First-principles data

DFT (r2SCAN) run on Au2Zn3 in P-3m1, trigonal finished: a = 4.315 angstrom, c-axis length = 5.318 angstrom
vdW-DF2 run on Co4Ni in C2/m (remark: doubtful: it includes the strain energy of another functional's geometry) finished: enthalpy of formation = 0.1 eV/atom
DFT-LDA run on Ti2NbSi2 in P4/mbm, Mn substituting for Ti, 1 in 12 finished: electronic density of states near the Fermi level (within about 0.4 eV) = 0.549 states/eV per atom, spin polarization around the Fermi energy = 7.03 %, total spin moment per cell = 1.548 μ_B, maximum site-projected spin moment = 2.006 μ_B
BLYP run on V5Cr4Ni (110) surface in P4/mmm, tetragonal, 6.1 Å thick finished: electronic density of states near the Fermi level (within about 0.2 eV) = 1.354 states/eV per atom